- RuAl(110) slab with Al/Ru termination carrying adsorbed Al(N(CH3)2)F2: detailed balance with unit sticking on r2SCAN+rVV10//rev-vdW-DF2 (remark: the same calculation in rev-vdW-DF2 missed its lab check on binding energies; the slab's lower magnetic state isn't used) log10(kd/s⁻¹) for desorption at 200 °C -8.8, log10(kd/s⁻¹) for desorption at 300 °C -4.1, log10(kd/s⁻¹) for desorption at 400 °C -0.9